Simulation summary

r²SCAN predicts that the F-decorated V_O near the interface between the (001) face of monoclinic HfO₂ and amorphous SiO₂ (in the amorphous SiO₂, 6.2 Å away from interface 1) (remark: one site in one model; shallow levels aren't counted) has a stable charge with the Fermi level at the VBM of monoclinic HfO2 of 1 e and a stable charge with the Fermi level at the CBM of monoclinic HfO2 of -1 e.